{"compound": "hexagonal Zn2Sr2Sb2O", "space_group": "P63/mmc", "method": "GGA-PBEsol", "remark": "doubtful", "mean lattice thermal conductivity at 300 K [W/(m K)]": 3.453, "lattice thermal conductivity across the c axis at 300 K [W/(m K)]": 3.734, "lattice thermal conductivity along the c axis at 300 K [W/(m K)]": 2.890, "mean lattice thermal conductivity at 300 K with a single isotope of each element [W/(m K)]": 3.481}
{"compound": "monoclinic TiHf3O8", "space_group": "C2/m", "method": "DD-RSH-CAM", "calculated band gap [eV]": 5.45}